DFT results

DFT (PBEsol) run on BiCaCu (space group F4̄3m), (110) slab, 7.0 Å film finished: mean distance to the nearest neighbour = 2.745 Å, distance between the film's outermost nuclei = 5.458 Å, shortest distance between two atoms = 2.578 Å
PET-OMAD-S (machine-learned potential) run on HfSi₂Ta₂W (space group Fmm2) finished: bulk modulus = 190 GPa
hybrid DFT (HSE06) run on Ag₂GeMgSe₄ (space group I4̄) (remark: doubtful: it includes the strain energy of another functional's geometry) finished: energy of formation = -0.57 eV per atom
DFT (r2SCAN) run on Fr₃LuS₆Y₂ (space group C2/m) finished: volume = 29.5 Å³ per atom
r2SCAN+rVV10 run on SiO2 (space group I-42d), Cd substituting for Si, 1 in 16 finished: net spin moment of the cell = 2 μB, largest spin moment on one atom = 0.321 μB
hybrid DFT (HSE06) run on ordered YTe₀.₅S₀.₅ (space group R3m), (112̄0) slab, 4.0 Å film finished: work function = 3.38 eV
hybrid DFT (HSE06) run on Ti5C3P2 (space group R-3m), neutral Ti vacancy (site 1 of 3), 40-atom cell finished: density of states within about 0.4 eV of the Fermi level = 0.307 states/eV per atom
hybrid DFT (HSE06) run on Ti8C5 (space group R-3m), Zr substituting for Ti (4-fold site), 12.5% Zr finished: density of states within about 0.4 eV of the Fermi level = 0.338 states/eV per atom
DFT (r2SCAN) run on MnCo5 (space group P4/mmm), (110) surface, 10.3 Å film (remark: doubtful: it includes the strain energy of another functional's geometry) finished: surface energy = 1.84 J/m²
MACE-MPA-0 (machine-learned potential) run on Al₈Cu₂IrRu (space group P422), neutral Cu vacancy (next to 8 Al and 2 Ir), 48-atom cell, from the pure elements finished: defect formation energy = 1.23 eV
PET-OMAD-S (machine-learned potential) run on AlB2-type ScZn₂, (112̄0) slab, 6.4 Å film finished: surface energy = 1.53 J/m²
DFT (r2SCAN) run on TiSiO4 (space group P-421m) finished: volume = 9.1 Å³ per atom
DFT (PBEsol) run on AsGaIn₂P₂ (space group I4̄m2), Mg-for-Ga substitution, 1 in 5 finished: substitution energy = 0.23 eV
DFT (LDA) run on AgAlZr (space group P6₃/mmc), Zn-for-Al substitution, 1 in 12 finished: density of states within about 0.4 eV of the Fermi level = 0.731 states/eV per atom
DFT (LDA) run on kotulskite (palladium monotelluride) (space group P6₃/mmc) finished: density of states within about 0.4 eV of the Fermi level = 0.525 states/eV per atom
MS1 run on ordered W₀.₅Mo₀.₅STe (space group P3̄m1), neutral Te self-interstitial, 48-atom cell finished: theoretical gap between filled and empty levels = 0.000 eV